Computed values

At the HSE12 level, Ni substituting for Ag in MgTiAuAg (space group F-43m) (1 in 8) shows an electronic density of states near the Fermi level (within about 0.4 eV) of 0.446 states/eV per atom. At the DFT-LDA level, Ge_C⁰ in SnSi4C2Ge3 (space group Cm) (supercell size: 30 atoms) shows an electronic density of states near the Fermi level (within about 0.4 eV) of 0.143 states/eV per atom. At the r²SCAN level, Hf substituting for Sc in Sc2TiRh5B2 (space group P4/mbm) (1 in 8) shows an electronic density of states near the Fermi level (within about 0.4 eV) of 0.294 states/eV per atom. According to optPBE-vdW, a neutral Fe vacancy (site 3 of 4) in Fe7Ni (space group R-3m) (32-atom cell) has an electronic density of states near the Fermi level (within about 0.4 eV) of 1.040 states/eV per atom, a spin polarization around the Fermi energy of -20.23 %, a net spin magnetic moment per cell of 70.08 μ_B and a max. atomic spin moment ms of 2.616 μ_B. At the r²SCAN level, Nb2W5C7 (space group P-6m2) shows an electronic density of states near the Fermi level (within about 0.4 eV) of 0.334 states/eV per atom. At the r²SCAN level, PtAg4 (space group R-3m) shows an electronic density of states near the Fermi level (within about 0.4 eV) of 0.315 states/eV per atom. At the HSE level, W_Hf in AlB2-type HfB2 (1/8 substitution) shows an electronic density of states near the Fermi level (within about 0.4 eV) of 0.130 states/eV per atom. According to GGA-PBEsol, Ni_Rh in W2RhCo (space group I4/mmm) (1/8 substitution) has an electronic density of states near the Fermi level (within about 0.4 eV) of 0.638 states/eV per atom. According to optB86b-vdW, Cu substituting for Fe in Co2FeAl (space group Fm-3m) (25% Cu) has an electronic density of states near the Fermi level (within about 0.4 eV) of 0.630 states/eV per atom, a spin polarization around the Fermi energy of -19.50 %, a net spin magnetic moment per cell of 14.39 μ_B and a max. atomic spin moment ms of 2.634 μ_B. At the vdW-DF2 level, RuCo5Cu2 (space group Immm) shows an electronic density of states near the Fermi level (within about 0.4 eV) of 1.409 states/eV per atom, a spin polarization around the Fermi energy of -42.96 % and a max. atomic spin moment ms of 1.413 μ_B. At the r²SCAN level, Ta substituting for Pt in L12 CrPt3 (space group Pm-3m) (1 in 24) shows an electronic density of states near the Fermi level (within about 0.4 eV) of 0.950 states/eV per atom, a spin polarization around the Fermi energy of 52.24 %, a net spin magnetic moment per cell of 25.83 μ_B and a max. atomic spin moment ms of 3.286 μ_B. According to GGA-PBEsol, Fe_V in TaNb4VN6 (space group R3) (1/4 substitution) has an electronic density of states near the Fermi level (within about 0.4 eV) of 0.252 states/eV per atom, a spin polarization around the Fermi energy of -1.25 %, a net spin magnetic moment per cell of 3.018 μ_B and a max. atomic spin moment ms of 2.781 μ_B. According to SG4, Sc2Ti2BiSb (space group I4mm) has an electronic density of states near the Fermi level (within about 0.4 eV) of 1.093 states/eV per atom. According to rVV10, Sb_Ta (site 2 of 2) in Ta2NbWS8 (space group P3m1) (1/6 substitution) has an electronic density of states near the Fermi level (within about 0.4 eV) of 0.477 states/eV per atom. At the GGA-PBEsol level, Au_Cu in CaMgCu (space group P4/nmm) (12.5% Au-doped) shows an electronic density of states near the Fermi level (within about 0.4 eV) of 0.579 states/eV per atom. At the r²SCAN level, Sn_Bi in Gd6FeBi2 (space group P-62m) (1/6 substitution) shows an electronic density of states near the Fermi level (within about 0.4 eV) of 0.733 states/eV per atom, a spin polarization around the Fermi energy of 7.14 %, a net spin magnetic moment per cell of 144.8 μ_B and a max. atomic spin moment ms of 7.523 μ_B.